Al2SeS, 2D sheet by PBE -> ⟨d_NN⟩ 2.402 Å, separation of the outermost nuclei along the surface normal 4.827 Å, unit-cell parameter a 3.680 Å, mean distance between the aluminum site and the 4 closest atoms 2.450 Å
TiNiSi2 (P4/mmm) by PBE -> elastic stiffness coefficient c13 107.5 GPa, elastic stiffness coefficient c33 259.8 GPa, elastic stiffness coefficient c44 42.25 GPa, VRH Poisson's ratio 0.370
Li2Be2GeS (P4mm) by LDA -> E_f -0.49 eV per atom
Sn6SSe2Te3 (C2/m) by PET-OMAD-S (machine-learned potential) -> bulk modulus K 48 GPa
Ni2GeSi (Pmc2_1), +2.4% isotropic strain within the (001) plane by PBEsol -> d_max from Ni to its first coordination shell 2.825 Å, lattice strain perpendicular to the (001) planes -2.018 %
Zn5SeTe4 (R3m) by PBE -> E_f -0.51 eV per atom
MgO (Fm-3m) by r2SCAN -> bulk modulus K 167 GPa [measured: bulk modulus = 160.3 GPa (ground-state structure, not zinc-blende)]
Sm3Ni2Hg2 (Pnma) by PBE -> average volume per atom 22.9 Å3/atom
PbAl2ZrO6 (I-42m) by SevenNet-0 (machine-learned potential) -> E_f -2.57 eV per atom
B2 ZrRu (Pm-3m), +2.4% (001) biaxial strain, out-of-plane dimension fixed by LDA (remark: without LO-TO splitting) -> highest-frequency Γ mode without LO–TO splitting 172 cm⁻¹
Gd14Pb3P12 (R3) by PBE+U -> unit-cell parameter a 12.54 Å, unit-cell edge length c 15.55 Å
SnTi2MoS8 (P3m1) by PBE+D3(BJ) -> average volume per atom 18.8 Å3/atom